CsAlH5As3O12 (Cc) by DFT-r2SCAN -> gap slope with pressure 76.6 meV/GPa, theoretical gap slope with log volume -2.99 eV, theoretical least direct gap slope with log volume -2.99 eV, hydrostatic bulk modulus 39.0 GPa
hafnium tungstate (HfW2O8) (P-3m1) by r²SCAN+rVV10 -> gap slope with pressure -22.2 meV/GPa, theoretical gap slope with log volume 0.17 eV, theoretical least direct gap slope with log volume -0.20 eV, hydrostatic bulk modulus 7.8 GPa [measured: HfW2O8 (α, P213): bulk modulus = 69 GPa (298 K)]